Computed values

Within r2SCAN+rVV10, ScAgTiS4 (Imma) is found to have an E$_{f}$ of -1.55 eV/atom.
Sn2Sb2Te5 (P-3m1) was studied in hybrid DFT (HSE06), where its theoretical lowest direct band-gap energy E$_{dir}$ equals 0.479 eV.
Within DFT (PBEsol), Ta$_{5}$Ni intermetallic (C2/m, no. 12) is found to have a min. optical phonon freq. at Γ (imag. as negative) of 101.4 cm^-1.
Be$_{3}$HgSe$_{3}$Te (P3m1, no. 156) was studied in r2SCAN+rVV10, where its volume per atom equals 21.2 Å3/atom.
Within r2SCAN+rVV10, Pt$_{3}$Ag$_{2}$Cu intermetallic (P$\bar{3}$m1, no. 164) is found to have a volume per atom of 15.0 Å3/atom.
BrH$_{2}$Lu (R$\bar{3}$m, no. 166) was studied in MACE-MPA-0+D3(BJ) (machine-learned potential) (remark: without LO-TO splitting), where its maximum zone-center phonon frequency (no LO-TO splitting) equals 1296 cm^-1.
Within hybrid DFT (HSE06), Nb3In (Cmmm) is found to have a theoretical E$_{g}$ of 0.00 eV. As measured, Nb3In (Pm-3n) has a band gap of 0 eV (a metal, no gap).
Within MACE-MPA-0 (machine-learned potential), gadolinium gallium oxide (Gd$_{3}$GaO) (Pm$\bar{3}$m, no. 221) (remark: not the ground state) is found to have a min. optical phonon freq. at Γ (imag. as negative) of 78.61 cm^-1.
magnesium zinc selenide (MgZnSe$_{2}$) (P$\bar{4}$m2, no. 115) ((001) plane strained biaxially by +1.5%) was studied in DFT (PBEsol), where its ΔE vs. the undeformed cell equals 1.670 meV per atom and its mean biaxial stress (tension positive) equals 0.831 GPa.
Pd$_{2}$AgZn intermetallic (P4/mmm, no. 123) was studied in HSE03, where its min. optical phonon freq. at Γ (imag. as negative) equals 108.2 cm^-1.
Within DFT (PBEsol), FePd3Al4 (P4/mmm) is found to have a bulk modulus B of 176 GPa.
Within GW (G₀W₀@HSE06), B$_{2}$NP (Amm2, no. 38) is found to have a theoretical E$_{g}$ of 1.39 eV.